[r²SCAN] BaAs2O6 (C2/c, No. 15), at 600 K: a-axis κph within one 100 nm crystallite = 1.7 W/mK, b-axis κph within one 100 nm crystallite = 1.6 W/mK, intragrain lattice thermal conductivity along c for a grain size of 100 nm = 2.8 W/mK